Crystal, Symmetry, System, Method, Theoretical bandgap energy [eV]
CoMoP₂, "P6₃/mmc, no. 194", -, r²SCAN, 0.0
AgGaHgSe₃, "C2, no. 5", -, r2SCAN+rVV10, 0.9
AlGeHSr, "P3m1, no. 156", -, HSE, 1.2
Nowotny–Juza AsLiMg, -, start: r²SCAN, GW (G0W0@r2SCAN), 2.5
Pt4Si, P4/nmm, -, r²SCAN, 0.0
LaBiO4, C2/c, -, HSE, 2.2
La2C2I, Pnma, -, r²SCAN, 0.0
CsI₅Sn₂, "I4/mcm, no. 140", -, HSE, 2.1
HgI₂O₆, "P-3, no. 147", -, HSE, 3.5
KNbN2, I-42d, -, DD-RSH-CAM with spin-orbit coupling, 3.8
BaMgMo₂O₈, "P-3m1, no. 164", -, DD-r2SCANH with spin-orbit coupling, 7.6
B₃BiO₆, "C2, no. 5", -, HSE, 5.3
Co₂HgO₄, "Fd-3m, no. 227", -, r2SCAN+U, 2.1
MgNb2O4, Imm2, -, r²SCAN, 1.6
RhO(OH), Pmn21, -, DD-r2SCANH with spin-orbit coupling, 2.4
AlBa₂O₆Ta, "Fm-3m, no. 225", -, GW (G0W0@r2SCAN), 5.7